DFT results

a-Ga-Zn-O (cation ratio Ga:Zn = 1:5), O atom (bonded to 1 Ga and 2 Zn; 2.99 Å from the defect) at interstitial H (charge +1; as a hydroxyl; nearest metals Ga at 2.4 Å, Zn at 2.4 Å, Zn at 2.5 Å, Ga at 2.6 Å and Zn at 2.7 Å) by r2SCAN (remark: not checked against measurements; a learned potential made the glass; without the cell's charged background, about 0.2 eV higher per unit of positive charge; with the core hole its sign may differ) → initial-state O 1s binding-energy shift (relative to its element's mean in the defect-free film) -0.34 eV, initial-state O 1s binding-energy shift (relative to the same atom without the defect) -0.02 eV
(111)-oriented BaF₂ surface, reaction Ba* + 2 F* + CO(g) → Ba vacancy + BaF2(CO)(g) at a top Ba atom (originally bonded to 7 F), 1.48 nm² cell by ωB97M-V//r²SCAN+rVV10 (remark: not checked against measurements) → overall reaction energy per atom removed 5.97 eV
alpha-aluminum(III) oxide, Ga–C defect pair (Ga_Al–C_Al), in its lowest form at each charge by DD-r²SCAN (remark: not checked against measurements) → relaxation volume (charge +1, Fermi level at the valence band top) 4.6 Å³, relaxation volume (charge +1, Fermi level at the conduction band bottom) 12.6 Å³, slope of the formation energy with tensile biaxial strain in the (001) plane (charge +1, Fermi level at the valence band top) 72 meV/%, slope of the formation energy with tensile strain under uniaxial stress along [100] (charge +1, Fermi level at the valence band top, minimum over orientations) 21 meV/%, slope of the formation energy with tensile strain under uniaxial stress along [100] (charge +1, Fermi level at the valence band top, maximum over orientations) 29 meV/%
hydroxylated monoclinic ZrO₂ (1̄11) with terminal OH, bridging OH and H₂O densities of 2.3, 2.3 and 2.3 nm⁻² respectively, reaction O-H* + MoO2Cl2 → O-MoO2Cl* + HCl (first ligand exchange), 1.33 nm² cell by HSE06-D3(BJ)//r²SCAN+rVV10 (remark: r2SCAN+rVV10 missed its lab check on barriers; other bonds change too; the saddle covers only part of the step; the saddle may be that of another motion) → activation barrier (from the adsorbed state) 0.69 eV, transition-state energy (relative to the separated reactants) -1.57 eV, reverse barrier (from an intermediate) 0.92 eV, overall barrier (largest rise from any state to a later one, desorption included) 0.99 eV